Calculated properties

| Crystal | Space group | System | Theory | Remark | Result |
|---|---|---|---|---|---|
| InGa3P4 | P-4m2 | on the lattice of InAl3P4 | DFT-PBEsol | - | CBM effective mass 0.09 m₀ |
| Hg3Cd2S5 | R3m, rhombohedral | in the Hg3Zn2S5 lattice | hybrid DFT (HSE06) | - | computed direct gap Eg,dir 1.047 eV |
| MnRh2In | P4/mmm, tetragonal | (001)-plane biaxial strain: +2% | DFT (r2SCAN) | doubtful; without LO-TO splitting | top zone-centre optical mode 241 cm-1 |
| TaWNi12Ga2 | I4/mmm | - | DFT-PBEsol | - | DOS within ~0.4 eV of EF 0.550 states/eV per atom |
| Hg2BeTe3 | I4/mmm | - | hybrid DFT (HSE06) | - | mean atomic volume 25.4 Å³/atom |
| CsGdO2 | P63/mmc, hexagonal | - | DFT-PBEsol | - | computed bandgap 2.31 eV |
| ScMnGe | Pnma, orthorhombic | - | vdW-DF-cx | doubtful: it includes the strain energy of another functional's geometry | formation energy -0.58 eV atom⁻¹ |
| LiNbIrAl | P4/nmm | - | DFT (LDA) | - | computed bandgap 0.00 eV |